Simulation summary

low-density a-InGaZnO4 model with ρ = 4.75 g·cm⁻³, Zn atom (bonded to 4 O; 3.43 Å from the defect) at an O vacancy holding one H (charge +1; as H on metal; the missing O was bonded to 1 In, 2 Ga and 1 Zn; nearest metals Ga at 1.9 Å, Ga at 2.2 Å, In at 2.3 Å, Zn at 2.5 Å and Ga at 3.0 Å) by r2SCAN (remark: such values missed their lab check; a learned potential made the glass; the sign means little, as η is near 1) -> quadrupole coupling C_Q of ⁶⁷Zn -17.7 MHz, field-gradient asymmetry η 0.97
amorphous SiO2 with 4.1 OH per nm², reaction O-H* + MoO2Br2 → O-MoO2Br* + HBr, 1.45 nm² cell, gas at 10 Pa by transition-state theory on optB88-vdW//r2SCAN+rVV10 (remark: not checked against measurements; one patch of a glass that a learned potential made; the slab has a lower form) -> Arrhenius activation energy of desorption of the gaseous product (250 °C) 0.31 eV, log10 of the rate constant of desorption of the gaseous product in s⁻¹ (250 °C) 11.9